Calculated properties

At the r2SCAN level, Ga2SnO4F2 (Pnma) shows a κL along the highest-κ direction at room temperature (r2SCAN, BTE) of 6.56 W/m-K. According to r2SCAN, MgCuAs (magnesium copper arsenide) (Pnma) has a κL along the highest-κ direction at room temperature (r2SCAN, BTE) of 1.25 W/m-K. At the r2SCAN level, Cu6TaNbS8 (P-4m2) shows a κL along the highest-κ direction at room temperature (r2SCAN, BTE) of 4.15 W/m-K. At the r²SCAN+rVV10 level, CdSiSb2 (I-42d) shows a κL along the highest-κ direction at room temperature (r2SCAN, BTE) of 6.10 W/m-K. According to r2SCAN, Cs3AuSn4 (Pmmn) has a κL along the highest-κ direction at room temperature (r2SCAN, BTE) of 0.61 W/m-K. At the r2SCAN level, MgBeSi2Sb4 (I-4) shows a κL along the highest-κ direction at room temperature (r2SCAN, BTE) of 23.07 W/m-K. At the r²SCAN+rVV10 level, Cu2SnBr6 (copper tin bromide) (R-3) shows a κL along the highest-κ direction at room temperature (r2SCAN, BTE) of 1.10 W/m-K. At the r2SCAN level, SrGa2P2 (strontium gallium phosphide) (R-3m) shows a κL along the highest-κ direction at room temperature (r2SCAN, BTE) of 11.63 W/m-K and an increase in κL from natural abundance to isotopically pure at room temperature in r2SCAN of 2.0 %. According to r2SCAN, BiGaO3 (bismuth gallium oxide) (Pcca) has a κL along the highest-κ direction at room temperature (r2SCAN, BTE) of 4.01 W/m-K. At the r2SCAN level, Mg2Si5N8 (Cc) shows a κL along the highest-κ direction at room temperature (r2SCAN, BTE) of 11.83 W/m-K. At the r²SCAN+rVV10 level, AgCuHgGeSe4 (I-4) (temperature: 300) (remark: without scattering by electrons) shows a κL along the highest-κ direction at room temperature (r2SCAN, BTE) of 0.45 W/m-K, a lattice contribution to the thermal conductivity at room temperature (directional average, single isotope per element, r2SCAN + BTE) of 0.42 W/m-K, an aa component of the lattice thermal conductivity tensor at room temperature (BTE with r2SCAN force constants) of 0.45 W/m-K, a b-axis κl at room temperature obtained by solving the BTE with the r²SCAN functional of 0.45 W/m-K and a c-axis κ_lat at room temperature from first-principles Boltzmann transport (r²SCAN) of 0.35 W/m-K. At the r²SCAN+rVV10 level, NiAs-type MgTe (P63/mmc) shows a κL along the highest-κ direction at room temperature (r2SCAN, BTE) of 3.75 W/m-K.